Computed values

Li2ZnGe3 [P3m1] by r2SCAN → energy of formation -0.2 eV/atom
strontium iron oxide (Sr3Fe4O12) [R3m] by r2SCAN → energy of formation -2.0 eV/atom